{"compound": "clean Mo(110) vs. amorphous SiO2 with 4.1 OH/nm²", "system": "initial uptake of tricarbonyl(trimethylenemethane)ruthenium after the inhibitor butanal (100 Pa; a layer with a one-molecule gap in each cell wherever it stays), under 10 Pa of precursor", "method": "transition-state theory on r2SCAN+rVV10 (no better than guessing on published processes)", "remark": "this method missed its lab check on sticking probabilities; first steps on ideal surfaces, not a film's selectivity; one patch of a glass that a learned potential made; the limits are for a further step that takes 1 s or no time; the reference surface relaxed to a lower form; the slab has a lower form; this approach missed its lab check on selectivity; uptake on Mo(110) is rough", "lower limit of log10 of the uptake-rate ratio Mo(110)/SiO2 at 250 °C": -14.6, "lower limit of log10 of the uptake-rate ratio Mo(110)/SiO2 at 350 °C": -12.5, "upper bound of log_10(r_Mo(110)/r_SiO2), r = uptake rate, at 250 °C": -13.1, "upper bound of log_10(r_Mo(110)/r_SiO2), r = uptake rate, at 350 °C": -9.2}